1. monoclinic HfO2(001) hydroxylated to 7.6 bridged OH groups/nm², C atom (bonded to 2 O and C) of intact adsorbed acetic acid, coverage 0.95 per nm²: r2SCAN ΔSCF on r2SCAN+rVV10 geometries (remark: not checked against measurements; at best metastable, as a reacted form is lower; less sure, as electrons probably drifted into a level that the hole pulls down) ΔBE(C 1s) vs. C bonded to 2 O and C in AcOH(g) -0.64 eV, final-state contribution to the C 1s core-level shift relative to C bonded to 2 O and C in gas-phase AcOH -1.78 eV